First-principles data

formula	space group	theory	magnetic moment per atom [Bohr magnetons per atom]
CrO3V	P21/m	r2SCAN+U	0.0